First-principles data

[DFT (r2SCAN)] trigonal Nb2Se2Te4W in P3m1: density of states within about 0.4 eV of the Fermi level = 0.581 states/eV per atom
[DFT (r2SCAN)] Ti4Fe2As3 in Amm2, (010) surface, 11.1 Å film (remark: doubtful): net moment = 0.43 μB per atom
[DFT (r2SCAN)] hexagonal As2CaGa2 in P63/mmc: lattice constant a = 3.976 Å, lattice constant c = 16.72 Å
[DFT (PBEsol)] BaIn2Te4 in P4/nbm: hole mass (harmonic mean over directions) = 0.271 m_e, shear modulus (Hill average) = 12.96 GPa, Young's modulus (Hill average) = 32.68 GPa, elastic constant C11 = 36.55 GPa, elastic constant C12 = 14.01 GPa
[hybrid DFT (HSE06)] Ba2CoNaN in P4/mmm: density of states within about 0.4 eV of the Fermi level = 0.408 states/eV per atom
[r²SCAN-L] orthorhombic AlCu3Zr2 in Fmmm: theoretical band gap = 0.00 eV
[DFT (r2SCAN)] KCuFCl2 in I4/mcm, (100) surface, 7.0 Å film: surface energy = 0.25 J/m²
[DFT (r2SCAN)] V3Si2 in P4/mbm, (100) surface, 6.3 Å film: surface energy = 2.84 J/m²
[PBE0] Ta3NbO10 in Cm: theoretical widest gap near the Fermi level = 3.805 eV, theoretical gap between filled and empty levels = 3.805 eV
[hybrid DFT (HSE06)] Na2Li2ZrSO3 in Cm: theoretical band gap = 3.08 eV
[DFT (LDA)] triclinic AgO3Se in P-1 (remark: doubtful: it includes the strain energy of another functional's geometry): energy of formation = -0.64 eV per atom
[MACE-MPA-0 (machine-learned potential)] monoclinic Fe5O8 in C2/m (remark: without LO-TO splitting): top optical phonon = 549 cm⁻¹